Simulation summary

Formula  Case  Method  Remark  Final-state (screening) part of the N 1s shift (relative to the mean line inside the GaN without the defect) [eV]
SiO2 on the polar faces of GaN  N atom (bonded to 4 Ga at 1.89 to 2.05 Å; 4.7 Å from the defect's centre; 1.2 Å into the GaN from the interface at the N face (000-1) of GaN) at an N vacancy (charge +3; 5.9 Å into the GaN from the interface at the N face (000-1) of GaN) in a stack  PBEsol ΔSCF on HSE06 geometries  atoms' shifts narrowly missed their lab check; one small model of the interface  0.15